1. interstitial C atom close to the interface between SiO2 and 4H-SiC(11-20), 1.3 Å into the amorphous SiO2 from interface 2, bonded to 1 C + 1 H + 1 O + 1 Si at charge +2, bonded to 1 O + 2 Si at charge -2: HISS (remark: one site in one model; one charge is only metastable; includes a wider rearrangement of the stack; the defect moves or rebonds away from this site; the same calculation in HSE06 missed its lab check) (0/-1) charge transition level above the VBM of 4H-SiC 4.91 eV, (0/-2) charge transition level above the VBM of 4H-SiC 4.60 eV